Computed values

r²SCAN gives V2Mg2SrO8 (I41cd) a number of electrons in occupied 3d states per V atom of 2.9, a V 3d-band center vs. VBM (occupied states) of -2.91 eV, a number of electrons in occupied 2p states per O atom of 5.0 and an O 2p-band center vs. VBM (occupied states) of -1.86 eV.
r²SCAN predicts that SnAl5Ba5 (P-6m2) has a number of electrons in occupied 5p states per Ba atom of 6.0, a centroid of the occupied Ba 5p PDOS (E_F = 0) of -14.06 eV, a number of electrons in occupied 3p states per Al atom of 2.6, a centroid of the occupied Al 3p PDOS (E_F = 0) of -2.14 eV, a number of electrons in occupied 5s states per Sn atom of 1.7 and a centroid of the occupied Sn 5s PDOS (E_F = 0) of -6.25 eV.
r²SCAN gives Al2ZnPdRh2Zr3 (Amm2) a number of electrons in occupied 3d states per Zn atom of 9.9, a centroid of the occupied Zn 3d PDOS (E_F = 0) of -7.20 eV, a number of electrons in occupied 3p states per Al atom of 2.3 and a centroid of the occupied Al 3p PDOS (E_F = 0) of -2.87 eV.
r²SCAN gives ZnNiSm (P-62m) a number of electrons in occupied 5d states per Sm atom of 2.6, a centroid of the occupied Sm 5d PDOS (E_F = 0) of -2.19 eV, a number of electrons in occupied 3d states per Ni atom of 9.0, a centroid of the occupied Ni 3d PDOS (E_F = 0) of -1.79 eV, a number of electrons in occupied 3d states per Zn atom of 9.9 and a centroid of the occupied Zn 3d PDOS (E_F = 0) of -7.22 eV.